Simulation summary

Q: What does r2SCAN+D3(BJ)-ATM+SOC give for a neutral Si vacancy in Ti2VSi2Ge (space group Cmmm) (36-atom cell, from the pure elements) (remark: doubtful: it includes the strain energy of another functional's geometry)?
A: The formation energy E$_f$ is 2.15 eV.

Q: What does GGA-PBEsol give for the neutral Nb vacancy (V$_{\mathrm{Nb}}$) (site 2 of 4) in Nb$_7$Mo (space group P4/mmm) (Nb-rich case, periodic cell with 32 atoms)?
A: The formation energy E$_f$ is 3.02 eV.

Task: estimate the r²SCAN result for neutral antisite Ni on the S sublattice (Ni$_{\mathrm{S}}$) in FeNi$_2$S$_4$ (space group I4$_1$/amd) (relative to the pure elements, supercell of 28 atoms) (remark: doubtful).
Answer: formation energy E$_f$ 0.72 eV

Q: What does AM05 give for the neutral Ru vacancy (V$_{\mathrm{Ru}}$) (site 1 of 2) in Ru$_2$Ni$_3$CuAl$_6$ (space group P4mm) (relative to the pure elements, supercell of 48 atoms) (remark: doubtful: it includes the strain energy of another functional's geometry)?
A: The formation energy E$_f$ is 1.50 eV.

Q: What does LDA give for a neutral Ag vacancy (site 2 of 3) in PtAg5 (space group P4/mmm) (24-atom cell, Pt-rich) (remark: doubtful: it includes the strain energy of another functional's geometry)?
A: The formation energy E$_f$ is 1.49 eV.

Q: What does vdW-DF2 give for the neutral In vacancy (V$_{\mathrm{In}}$) in TiPt$_6$In (space group P4/mmm) (relative to the pure elements, supercell of 32 atoms) (remark: doubtful: it includes the strain energy of another functional's geometry)?
A: The formation energy E$_f$ is -0.05 eV.

Task: estimate the GGA-PBEsol result for neutral antisite Nb on the Hf sublattice (Nb$_{\mathrm{Hf}}$) (site 2 of 3) in Hf$_3$Ta$_2$NbN$_6$ (space group P3m1) (relative to the pure elements, supercell of 48 atoms).
Answer: formation energy E$_f$ 0.99 eV

Task: estimate the r²SCAN result for the neutral Al vacancy (V$_{\mathrm{Al}}$) (next to 2 As and 2 Sb) in In$_4$Al$_4$As$_3$Sb$_5$ (space group Fmm2) (relative to the pure elements, supercell of 32 atoms).
Answer: formation energy E$_f$ 3.13 eV

Task: estimate the GGA-PBEsol result for neutral antisite Ga on the In sublattice (Ga$_{\mathrm{In}}$) (site 2 of 3) in In$_3$Ga$_2$N$_5$ (space group R3m) (relative to the pure elements, supercell of 30 atoms).
Answer: formation energy E$_f$ -1.22 eV

Q: What does HSE give for a neutral Ni-on-Ga antisite (4-fold site) in Y2Ni4Ga3Si (space group P-4m2) (30-atom cell, from the pure elements) (remark: doubtful: it includes the strain energy of another functional's geometry)?
A: The formation energy E$_f$ is 1.18 eV.

Task: estimate the r2SCAN+D4 result for the neutral Al vacancy (V$_{\mathrm{Al}}$) (site 3 of 4) in GaAl$_7$P$_8$ (space group P$\bar{4}$2m) (relative to the pure elements, supercell of 64 atoms).
Answer: formation energy E$_f$ 5.50 eV

Q: What does optPBE-vdW give for the neutral Au vacancy (V$_{\mathrm{Au}}$) (4-fold site) in Sr$_2$Au$_3$Zn$_4$Sn (space group P$\bar{4}$m2) (relative to the pure elements, supercell of 30 atoms) (remark: doubtful: it includes the strain energy of another functional's geometry)?
A: The formation energy E$_f$ is 1.00 eV.